Computed values

[PBEsol] YGaAl2 in P4/mmm: density of states within about 0.2 eV of the Fermi level = 0.387 states/eV per atom, shear modulus (Hill average) = 56.45 GPa, Young's modulus (Hill average) = 136.4 GPa, elastic constant C11 = 159.7 GPa, elastic constant C12 = 47.44 GPa, elastic constant C13 = 38.37 GPa
[PBEsol] N3 Ta4 in I4/mmm, ε_[001] = +0.8%, uniaxial: density of states within about 0.2 eV of the Fermi level = 0.327 states/eV per atom, energy relative to the unstrained cell = 1.420 meV/atom, uniaxial stress, positive in tension = 4.760 GPa
[SCAN] MgAgZn2 in I4/mmm: density of states within about 0.2 eV of the Fermi level = 0.231 states/eV per atom, mean Fermi velocity = 10.93 10⁵ m/s
[WC] Rh2CuAl in Fm-3m: density of states within about 0.2 eV of the Fermi level = 0.989 states/eV per atom, mean Fermi velocity = 3.488 10⁵ m/s
[r2SCAN] Cu2 Ge2 La1 Y1 in P-3m1: density of states within about 0.2 eV of the Fermi level = 0.266 states/eV per atom, Drude plasma energy (mean over directions) = 2.333 eV, Drude plasma energy (in the basal plane) = 2.640 eV, Drude plasma energy (along c) = 1.544 eV, resistivity times mean free path, ρλ (mean over directions) = 40.87 10⁻¹⁶ Ω m², resistivity times mean free path, ρλ (in the basal plane) = 34.23 10⁻¹⁶ Ω m²
[optB88-vdW] Sr2TiGaN in P4/mmm: density of states within about 0.2 eV of the Fermi level = 0.579 states/eV per atom, spin polarisation near the Fermi level = 46.51 %, largest spin moment on one atom = 0.809 μB
[LDA] Al4 Ni3 Pt1 in Im-3m: density of states within about 0.2 eV of the Fermi level = 0.380 states/eV per atom
[r2SCAN+SOC] In2 Pd1 in I4/mcm (remark: doubtful): density of states within about 0.2 eV of the Fermi level = 0.355 states/eV per atom
[r2SCAN] ordered V2Si0.5Sn0.5C in P-6m2: density of states within about 0.2 eV of the Fermi level = 0.683 states/eV per atom
[MVS] Pb1 Sn1 Te3 Zn1 in Imm2: density of states within about 0.2 eV of the Fermi level = 0.105 states/eV per atom
[r2SCAN] Au1 Ni2 Sn2 in P3m1, under 9 GPa: density of states within about 0.2 eV of the Fermi level = 0.356 states/eV per atom
[PBEsol] Ti4MoIr3 in P4/mmm: density of states within about 0.2 eV of the Fermi level = 0.866 states/eV per atom
[TM] Ga1 O1 Sc2 Ti1 in P4/mmm: density of states within about 0.2 eV of the Fermi level = 0.656 states/eV per atom, spin polarisation near the Fermi level = -6.24 %, largest spin moment on one atom = 0.331 μB
[vdW-DF3-opt2] ordered Hf0.5Zr0.5TaSi in Fmm2: density of states within about 0.2 eV of the Fermi level = 0.546 states/eV per atom
[PBEsol] Cu2 Pt3 W1 in P4/mmm: density of states within about 0.2 eV of the Fermi level = 0.569 states/eV per atom, shear modulus (Hill average) = 102.7 GPa, Young's modulus (Hill average) = 270.5 GPa, elastic constant C11 = 416.5 GPa, elastic constant C12 = 144.8 GPa, elastic constant C13 = 203.1 GPa
[HSE06] In1 Ni2 Ti1 in Fm-3m: density of states within about 0.2 eV of the Fermi level = 0.583 states/eV per atom, mean Fermi velocity = 4.176 10⁵ m/s
[LDA] AuCu4Sb in F-43m: density of states within about 0.2 eV of the Fermi level = 0.222 states/eV per atom
[PBEsol] Ca1 In1 Mg1 Sc1 in F-43m: density of states within about 0.2 eV of the Fermi level = 0.666 states/eV per atom, mean Fermi velocity = 2.890 10⁵ m/s, shear modulus (Hill average) = 30.68 GPa, Young's modulus (Hill average) = 75.76 GPa, elastic constant C11 = 67.50 GPa, elastic constant C12 = 37.57 GPa
[rSCAN] SnSiGe2 in R3m, at 2 GPa: density of states within about 0.2 eV of the Fermi level = 0.021 states/eV per atom
[LAK] Sc5Te in P4/mmm: density of states within about 0.2 eV of the Fermi level = 1.100 states/eV per atom
[PBEsol+D3(BJ)] AgIn2 in P63/mmc: density of states within about 0.2 eV of the Fermi level = 0.329 states/eV per atom
[r2SCAN] Ti2VMoN2 in Imm2, -3% uniaxial strain along [001], other dimensions held: density of states within about 0.2 eV of the Fermi level = 0.638 states/eV per atom, energy relative to the unstrained cell = 9.110 meV/atom, uniaxial stress, positive in tension = -8.313 GPa
[LDA] C1 Cr3 N1 V1 in Imm2: density of states within about 0.2 eV of the Fermi level = 0.822 states/eV per atom
[SCAN] Ti3Ga in Pm-3n: density of states within about 0.2 eV of the Fermi level = 1.145 states/eV per atom